First-principles data

WTiO5 (No. 107) | PET-OMat-S+D3(BJ) (machine-learned potential) | volume: 17.8 Å³ per atom